DFT results

DFT-r2SCAN predicts that the 2p core orbital of zinc in monoclinic ZnWO4 (P2/c, #13) (reference: zinc, in space group 194) has a binding energy with respect to the top of the valence band of 1019.29 eV, a XPS binding energy shift of -2.51 eV, an initial-state core-level shift of -4.51 eV and a screening contribution to the core-level shift of 2.00 eV.